DFT results

Q: What does HSE06 ΔSCF on r2SCAN+rVV10 geometries give for an N atom (in C10H24MoN3; bonded to 2 C and Mo) of the adsorbed product of the step Si-H* + Mo(NtBu)2(NMe2)2 → Si-Mo(NtBu)2(NMe2)* + HNMe2 on Si(100)-(2×1):H with H–Si–Si–H dimers (at a coverage of 0.85/nm²) (remark: not checked against measurements; the product may have lower forms)?
A: The core-level N 1s binding-energy shift (relative to N bonded to 2 C and Mo in gaseous Mo(NtBu)2(NMe2)2) is 0.11 eV.

Q: What does r2SCAN ΔSCF on r2SCAN+rVV10 geometries give for an N atom (in C6H14NSi; bonded to 2 C and Si; accepting an H bond from O) of the adsorbed product of the step O-H* + SiMe3(NC4H8) → O-SiMe2(NC4H8)* + CH4 on SiO<sub>2</sub> (amorphous, 4.1 surface OH per nm²) (at a coverage of 0.69/nm²) (remark: not checked against measurements; one small patch, and a learned potential made the glass; the surface is metastable, as it has a lower form; the product may have lower forms)?
A: The core-level N 1s binding-energy shift (relative to N bonded to 2 C and Si in gaseous SiMe3(NC4H8)) is 0.87 eV, the initial-state part of the N 1s shift (relative to N bonded to 2 C and Si in gaseous SiMe3(NC4H8)) is 1.64 eV and the final-state (screening) part of the N 1s shift (relative to N bonded to 2 C and Si in gaseous SiMe3(NC4H8)) is -0.77 eV.